{"compound": "alpha-Al2O3", "system": "Cl–Cl defect pair (Cl_O–Cl_O), charge +1, spin 1/2, about C1 symmetry, nucleus: O with 4 Al at 1.80 to 2.01 Å, 1.8 Å from the atom with the most spin", "method": "HSE06", "remark": "this charge is never the stable one; the sign means little, as η is near 1", "¹⁷O nuclear quadrupole coupling e²Qq/h [MHz]": -1.62, "EFG asymmetry parameter η": 0.95}